Calculated properties

LDA run on WMoS3Se, atomically thin sheet, uniaxial strain ε_yy = -1.6%, y in-plane and ⊥ shortest lattice vector (remark: doubtful) finished: E_vac − E_VBM = 6.1 eV
LDA run on Zr2SnPtS8, atomically thin sheet finished: E_vac − E_VBM = 6.4 eV
r2SCAN run on molybdenum ditelluride (MoTe2), atomically thin sheet finished: E_vac − E_VBM = 5.1 eV
BLYP+SOC run on PbSn3O4, atomically thin sheet (remark: doubtful) finished: E_vac − E_VBM = 5.1 eV
revPBE+D3(BJ) run on AlBP2, atomically thin sheet finished: E_vac − E_VBM = 5.1 eV
HSE06@PBE run on In2PBr, atomically thin sheet, strained +1.2% along both in-plane axes (remark: doubtful: the k-points may have missed a band edge, or a crossing of bands) finished: E_vac − E_VBM = 5.8 eV
rSCAN run on ScSbSeTe2, atomically thin sheet (remark: doubtful) finished: E_vac − E_VBM = 4.5 eV
r2SCAN+SOC run on CrMoO6, sheet (remark: doubtful) finished: E_vac − E_VBM = 9.1 eV